Calculated properties

B19 WIr (110) surface, 3.5 Å film; HSE; density of states within about 0.2 eV of the Fermi energy: 0.511 states/eV per atom
Sr2Ag (101) surface (space group I4/mcm), 7.9 Å film; r2SCAN+SOC (remark: doubtful: it includes the strain energy of another functional's geometry); specific surface energy: 0.45 J m-2
CaCu2AlS4 (space group I-42m), substitutional Ge impurity at the Al site, 1 in 4; HSE (remark: doubtful: it includes the strain energy of another functional's geometry); substitution energy: 1.39 eV
Ta2CN (space group P-6m2), neutral N interstitial, 32-atom cell, from the pure elements; PET-MAD-S 1.6 (machine-learned potential); E_f: 0.03 eV